(011̄2) surface of InF₃, ligand transfer F* + HBr → Br* + HF, which hands Br to a top In atom (originally bonded to 6 F), 1.17 nm² cell | r2SCAN+rVV10 | length of the new Br-In bond in the product: 2.69 Å